Formula, Symmetry, System, Method, Remark, As 3d binding energy shift with respect to the pristine bulk [eV]
cubic BAs, F-43m, "As on B's site next to Be on B's site, charge -1, atom: As with 4 As at 2.38 to 2.43 Å, part of the defect", PBEsol ΔSCF on r2SCAN geometries, "such values missed their lab check; one k-point can split like atoms by about 0.3 eV; less sure, as charge may have moved towards the hole", -0.66